formula & space group & method & result \\
\hline
CuAu14Ga & Amm2 & r²SCAN & ρλ along the worst axis 13.2 ×10⁻¹⁶ Ω m² \\
trigonal SnZrHfC & P-3m1 & r²SCAN & ρλ along the worst axis 25.8 ×10⁻¹⁶ Ω m² \\
tetragonal BiSnIn6 & P4/mmm & r²SCAN & ρλ along the worst axis 10.1 ×10⁻¹⁶ Ω m² \\
tetragonal Al3RuCo2 & P4/mmm & r²SCAN & ρλ along the worst axis 18.7 ×10⁻¹⁶ Ω m² \\
orthorhombic Al4Ni2HfCa & Amm2 & r²SCAN & ρλ along the worst axis 32.1 ×10⁻¹⁶ Ω m² \\
tetragonal InPt2Ca5 & I4/mcm & r²SCAN & ρλ along the worst axis 61.9 ×10⁻¹⁶ Ω m² \\
CaScNi2As2 & P63/mmc & r²SCAN & ρλ along the worst axis 26.8 ×10⁻¹⁶ Ω m² \\
hexagonal Sn3Pt2RuLa3 & P-62m & r²SCAN & ρλ along the worst axis 23.8 ×10⁻¹⁶ Ω m² \\
monoclinic IrPt2Se6 & C2/m & r2SCAN+rVV10 & ρλ along the worst axis 100 ×10⁻¹⁶ Ω m² \\
monoclinic Sc4Sb2AsSe & P2/m & r²SCAN & ρλ along the worst axis 25.9 ×10⁻¹⁶ Ω m² \\
tetragonal Ga2Rh4NiMn & P4/mmm & r²SCAN & ρλ along the worst axis 25.9 ×10⁻¹⁶ Ω m²; transport spin polarisation 84 % \\
orthorhombic Ni4NdSi & Cmmm & r²SCAN & ρλ along the worst axis 15.2 ×10⁻¹⁶ Ω m² \\
hexagonal Zr5GeBi3 & P63/mcm & r²SCAN & ρλ along the worst axis 34.9 ×10⁻¹⁶ Ω m² \\
monoclinic CuCoLa4 & P21/m & r²SCAN & ρλ along the worst axis 27.3 ×10⁻¹⁶ Ω m² \\
D019 Co3Mo & - & r²SCAN & ρλ along the worst axis 19.2 ×10⁻¹⁶ Ω m² \\
trigonal TiFe2Sr3O9 & P-3m1 & r2SCAN+U & ρλ along the worst axis 113 ×10⁻¹⁶ Ω m²; transport spin polarisation 98 % \\
BaNiCrS3 & Cmcm & r²SCAN & ρλ along the worst axis 167 ×10⁻¹⁶ Ω m²; transport spin polarisation 100 % \\
HfTiZnIn & P4mm & r²SCAN & ρλ along the worst axis 30.2 ×10⁻¹⁶ Ω m²; transport spin polarisation -9 % \\
orthorhombic Rh2SrGe & Cmcm & r²SCAN & ρλ along the worst axis 94.8 ×10⁻¹⁶ Ω m² \\
orthorhombic Ti2ZrGe & Cmcm & r²SCAN & ρλ along the worst axis 31.2 ×10⁻¹⁶ Ω m² \\
orthorhombic Mn6Zr3P5 & Pmmn & r²SCAN & ρλ along the worst axis 39.7 ×10⁻¹⁶ Ω m²; transport spin polarisation 13 % \\
tetragonal Au2AgCuZr2Mg2 & P-4m2 & r²SCAN & ρλ along the worst axis 17.5 ×10⁻¹⁶ Ω m² \\
rhombohedral IrTlO3 & R-3 & r2SCAN+rVV10 & ρλ along the worst axis 377 ×10⁻¹⁶ Ω m² \\
Zr2Ni9Sb & P4/mmm & r²SCAN & ρλ along the worst axis 60.8 ×10⁻¹⁶ Ω m² \\